The reaction Hf(NMe2)4 → C8H23HfN4* + H* (by C-H scission, on the surface's metal atoms; Hf(NMe2)4 = tetrakis(dimethylamido)hafnium) at a full inhibitor layer of (dimethylamino)trimethylsilane (bound by SiMe3(NMe2) → SiC3H9* + C2H6N*; 1.1 per nm²), less one molecule per cell, on Ru(0001), with a quarter layer of O in hcp hollows (2×2) (1.76 nm² cell, gas at 10 Pa) was studied in transition-state theory on r²SCAN+rVV10 (remark: not checked against measurements; with estimated vibrations), where its Arrhenius activation energy at 250 °C, relative to the adsorbed state equals 0.72 eV, its log10 of the prefactor of the reaction from the adsorbed state in s⁻¹ at 250 °C equals 13.1, its log10 of the first-order rate constant for reaction of the adsorbed species, in s⁻¹, at 250 °C equals 6.1, its log10 of the back-reaction rate constant in s⁻¹ at 250 °C equals 5.6 and its log10 of the reaction probability per impingement at T = 250 °C equals 0.0.
Within transition-state theory on optB88-vdW//r²SCAN+rVV10, the reaction Cl* + MoF6 → F* + MoF5Cl on chlorinated monoclinic HfO2(-111), with 2.3 terminal Cl and 6.9 bridging Cl per nm² (1.31 nm² cell, gas at 10 Pa) (remark: r2SCAN+rVV10 missed its lab check on sticking probabilities; includes the strain of a crowded layer; the saddle covers only part of the step) is found to have an Arrhenius activation energy at 250 °C, relative to the adsorbed state of 0.92 eV, a log10 of the first-order rate constant for reaction of the adsorbed species, in s⁻¹, at 250 °C of 1.5, a log10 of the back-reaction rate constant in s⁻¹ at 250 °C of 0.6 and a log10 of the reaction probability per impingement at T = 250 °C of -11.2.